Task: estimate the PBEsol ΔSCF on r2SCAN+rVV10 geometries result for a surface Cu atom (bonded to 9 Cu, and to Cl of the adsorbate; level with the adsorbate-free surface's top heavy atom; one of 3 alike) beside the adsorbed product of the step TaCl5 → TaCl4* + Cl* on bare Cu(111) surface (coverage 1.14 per nm²) (remark: its lab check passed, but had no case like this; the product may have lower forms).
Answer: EB(Cu 2p3/2) (EF = 0, calibrated to one experimental line) 932.61 eV and Cu 2p3/2 core-level shift with respect to the substrate line -0.20 eV